Calculated properties

When O4 Ti2 V1 in C2/m, monoclinic (temperature: 300) is calculated with Boltzmann equation in r2SCAN+U, the mean width of the phonons, as a share of their frequency, at 300 K by the Boltzmann equation in r2SCAN+U is 0.90 % and the share of the lattice thermal conductivity that is tunnelling between modes at 300 K by the Boltzmann equation in r2SCAN+U is 1.00 %.